Sc3CoRh2 (P4/mmm)
functional: r²SCAN
width of hyperbolic range: 0.00 eV
mean interband ε2 from 800 to 2500 nm: 37

orthorhombic Tb2TiO5
functional: r²SCAN
distance to the next valence band: 0.00 eV

C15H10BrNO2 (Cc, #9)
functional: r²SCAN+rVV10
hole mass (along c): 4.3 m_e
hole mass (along b): 50 m_e

Sr2InGa4Al3 (P-4m2, #115)
functional: r²SCAN
volume: 22.2 Å³/atom

Cs4SrCl6 (R-3c, #167)
functional: r²SCAN+rVV10 shifted to the HSE06 gap
refractive index at long wavelengths: 1.61
electronic permittivity: 2.59
refractive index at 589 nm: 1.63
birefringence at long wavelengths: 0.009
birefringence at 589 nm: 0.010
Abbe number: 49

Ti2RuRh9 (P4/mmm, #123)
functional: r²SCAN
unscreened plasma energy of free electrons: 5.26 eV
least unscreened plasma energy over polarisations: 3.88 eV
lowest plasmon: 9.47 eV
plasmonic quality −ε1/ε2 at 633 nm: 0.28
sunlight absorbed by an opaque piece: 28 %
daylight through a 10 nm film: 9 %

ZrPd6Si4 (P-6m2, #187)
functional: r²SCAN
formation energy: -0.72 eV/atom

C10H2I2O2S2 (P21/c, #14)
functional: r²SCAN+rVV10
electron density of states mass: 5.5 m_e
effective density of conduction states at 300 K: 3.3e+20 per cm³
distance to the next conduction band: 0.00 eV
hole mass: 1.6 m_e
hole density of states mass: 2.7 m_e
effective density of valence states at 300 K: 1.1e+20 per cm³

La2MgGeN (P4/mmm, #123)
functional: r²SCAN
shear modulus: 49.1 GPa
Young's modulus: 122 GPa
Poisson ratio: 0.24
density: 5.77 g/cm³
hydrostatic bulk modulus: 78.6 GPa
universal anisotropy index: 0.39

Zr4NbC5 (I4/mmm, #139)
functional: r²SCAN
shear modulus: 185 GPa
Young's modulus: 443 GPa
Poisson ratio: 0.20
density: 6.78 g/cm³
hydrostatic bulk modulus: 245 GPa
universal anisotropy index: 0.02

La6SiSe2S3 (C2/m, #12)
functional: r²SCAN+rVV10
band centre from the Fermi level (filled shells, Se 4p): -4.24 eV
electrons per atom (filled shells, S 3p): 4.5
band centre from the Fermi level (filled shells, S 3p): -4.54 eV

NaClF2 (R-3m, #166)
functional: r²SCAN
formation energy: -1.74 eV/atom